{"compound": "Sr3(BO3)P", "space_group": "P63/mmc", "system": "neutral Sr vacancy, site 4f at 1/3 2/3 0.6, Sr-rich", "method": "r2SCAN meta-GGA", "defect formation energy [eV]": 4.99}
{"compound": "rubidium uranyl nitrate", "space_group": "R3̄c", "system": "neutral U vacancy defect, U-rich", "method": "r2SCAN meta-GGA", "defect formation energy [eV]": 15.62}
{"compound": "SrSnS₃", "space_group": "Pnma", "system": "neutral Sr vacancy defect, Sr-rich", "method": "r2SCAN meta-GGA", "defect formation energy [eV]": 6.37}
{"compound": "beta-Ta", "space_group": "P42/mnm", "system": "neutral Ta vacancy, site 8i at 0.07 0.74 0, Ta-rich", "method": "r2SCAN meta-GGA", "defect formation energy [eV]": 3.28, "expt.": "Ta (bcc, Im-3m): vacancy formation energy = 3.1 eV (quenched resistivity)"}
{"compound": "ordered Hg₀.₅Cd₀.₅S", "space_group": "Pna2₁", "system": "neutral S vacancy defect, 4a site (0.08, 0.62, 0.63), S-rich conditions", "method": "r2SCAN+rVV10", "defect formation energy [eV]": 1.89}
{"compound": "Te₄O₉", "space_group": "R3̄", "system": "neutral Te vacancy defect, at (0.02, 0.28, 0.58), Wyckoff 18f, μ_Te at the Te-rich limit", "method": "r2SCAN+rVV10", "defect formation energy [eV]": 6.27}
{"compound": "Heusler Pd₂TiSn", "system": "neutral Ti vacancy defect, Ti-rich", "method": "r2SCAN meta-GGA", "remark": "Another defect let the crystal relax to a form that is 5 meV per atom lower, so the crystal may be unstable, though in a metal so small a gain may come from the sampling of k-points", "defect formation energy [eV]": 1.05}
{"compound": "scandium carbodiimide", "space_group": "R3̄c", "system": "neutral C vacancy defect, C-rich", "method": "r2SCAN meta-GGA", "defect formation energy [eV]": 3.30}
{"compound": "RhZn₁₃", "space_group": "C2/m", "system": "neutral Zn vacancy defect, 4i site at (0.39, 0, 0.57), Zn-rich conditions", "method": "r2SCAN meta-GGA", "defect formation energy [eV]": 0.34}
{"compound": "pyroxmangite (manganese metasilicate)", "system": "neutral O vacancy defect, 2i site at (0.28, 0.62, 0.13), O-rich conditions", "method": "r2SCAN+U", "defect formation energy [eV]": 5.45}
{"compound": "ordered Mg₀.₂Cd₀.₈O", "space_group": "I4̄", "system": "neutral Cd vacancy defect, Cd-rich", "method": "r2SCAN meta-GGA", "defect formation energy [eV]": 5.83}
{"compound": "tetragonal tungsten trioxide", "space_group": "P4/ncc", "system": "neutral O vacancy defect, O-rich chemical potential, lattice site 4c, frac. coords. [0.25, 0.25, 0.5]", "method": "r2SCAN meta-GGA", "defect formation energy [eV]": 2.50}